Calculated properties

r²SCAN run on Y3Zr2NbN6 (C2/m) finished: D(EF) = 0.32 per eV per atom
r2SCAN shifted to the HSE06 gap run on Zn2TiO4 (Fd-3m) finished: zero-frequency electronic refractive index = 2.06, electronic contribution to the dielectric constant = 4.25, refractive index at a wavelength of 589 nm = 2.11, V-number = 33, threshold energy for direct absorption of 1 per micrometer = 5.33 eV, calculated blueshift of the absorption onset from the bandgap = 0.18 eV; vs observed: refractive index 2.17 (at 589 nm)